Simulation summary

At the r²SCAN on r²SCAN+rVV10 geometries level, a surface Ti atom (bonded to 5 O, and to O of the adsorbate; 0.8 Å below the adsorbate-free surface's top heavy atom) beside intact adsorbed CoCp(CO)2 on clean anatase TiO$_{2}$(101) (coverage 0.86 per nm²) (remark: less sure, as electrons probably drifted into a level that the hole pulls down) shows a Bader charge on Ti in the core-hole state, including the charge of the hole of 2.04 e.